r²SCAN+U gives Sr3CaMn2FeO10 [I4mm, tetragonal] an electric field gradient V_zz at Ca of 0.14 ×10²¹ V/m², a (V_xx − V_yy)/V_zz at the Ca site of 0.00, a Ca NQCC (absolute value) of 0.134 MHz, a highest NQR transition frequency for Ca of 0.029 MHz, an electric field gradient V_zz at Fe of -1.12 ×10²¹ V/m² and a (V_xx − V_yy)/V_zz at the Fe site of 0.00.